Calculated properties

| crystal | space group | case | functional | remark | result |
|---|---|---|---|---|---|
| RuPt₂ | Immm | - | DFT-HSE06 | - | electronic density of states near the Fermi level (within about 0.2 eV) 1.074 states/eV per atom; mean magnitude of the group velocity on the Fermi surface 4.098 10⁵ m/s |
| Ti₃NbC₂N₂ | Cmmm | - | HISS | - | electronic density of states near the Fermi level (within about 0.2 eV) 0.276 states/eV per atom |
| alpha-ThSi2-type lanthanum disilicide | - | - | HISS | - | electronic density of states near the Fermi level (within about 0.2 eV) 0.307 states/eV per atom |
| Pd₃In | Pm3̄m | - | DFT-PBEsol | - | electronic density of states near the Fermi level (within about 0.2 eV) 0.826 states/eV per atom; mean magnitude of the group velocity on the Fermi surface 3.515 10⁵ m/s |
| Hf₂InN | P6₃/mmc | biaxial ε_∥ = +3%, (112̄0) plane | optB88-vdW | - | electronic density of states near the Fermi level (within about 0.2 eV) 0.377 states/eV per atom |
| Sc₃Ir₂Sn₃ | P6̄2m | - | DFT-PBEsol | - | electronic density of states near the Fermi level (within about 0.2 eV) 0.352 states/eV per atom; Voigt–Reuss–Hill shear modulus 63.61 GPa; Hill-averaged Young's modulus 161.3 GPa; elastic modulus C11 205.2 GPa; elastic modulus C12 91.55 GPa; elastic modulus C13 69.48 GPa |
| Ca₂PtAuP₂ | P6̄m2 | biaxial ε_∥ = +4.5%, (001) plane | optPBE-vdW | - | electronic density of states near the Fermi level (within about 0.2 eV) 0.289 states/eV per atom; E(ε) − E(0) 26.76 meV atom⁻¹; direction-averaged in-plane stress σ_ip (positive for tension) 4.604 GPa |
| La₂AuNi₂ | Immm | - | DFT-HSE06 | - | electronic density of states near the Fermi level (within about 0.2 eV) 0.581 states/eV per atom |
| Ta₃Cr | P4/mmm | keeping the Ta₃W lattice | BLYP | doubtful: the cells may be in different spin or electronic states, so their differences needn't come from the stated change | electronic density of states near the Fermi level (within about 0.2 eV) 1.450 states/eV per atom; mean magnitude of the group velocity on the Fermi surface 3.912 10⁵ m/s |
| NiAl2 | Fm-3m | - | DFT-PBEsol | - | electronic density of states near the Fermi level (within about 0.2 eV) 0.431 states/eV per atom; mean magnitude of the group velocity on the Fermi surface 8.927 10⁵ m/s; direction-averaged Drude plasma frequency 8.002 eV; ⟨ρλ⟩ (orientational average) 7.212 10⁻¹⁶ Ω m² |
| Fe2NiSn | F-43m | - | r²SCAN+rVV10 | - | electronic density of states near the Fermi level (within about 0.2 eV) 0.408 states/eV per atom; mean magnitude of the group velocity on the Fermi surface 5.422 10⁵ m/s; spin polarisation in the vicinity of the Fermi level -17.00 %; maximum local spin moment 3.012 μB |
| ZrTaB₄ | Immm | - | DFT-PBEsol | - | electronic density of states near the Fermi level (within about 0.2 eV) 0.225 states/eV per atom; Voigt–Reuss–Hill shear modulus 234.9 GPa; Hill-averaged Young's modulus 552.5 GPa; direction-averaged Drude plasma frequency 7.181 eV; ⟨ρλ⟩ (orientational average) 9.001 10⁻¹⁶ Ω m²; ν_H 0.176 |